DFT results

| crystal | space group | functional | remark | formation energy referenced to the C2 phases of Ge3Si3N8 and Ge3Hf3N8 [meV atom⁻¹] |
|---|---|---|---|---|
| Ge3Hf2SiN8 | C2 | LAK | doubtful: it includes the strain energy of another functional's geometry | 35.30 |